First-principles data

Within r²SCAN+rVV10, a single Ti atom adsorbed at an A-type, square-microfaceted step of Os(0001) is found to have a distance to the nearest Os atom at the step's foot of 2.50 Å, an adatom Bader charge at the step's foot of 1.33 e and an absolute Hirshfeld spin moment at the foot of the step of 0.00 μB.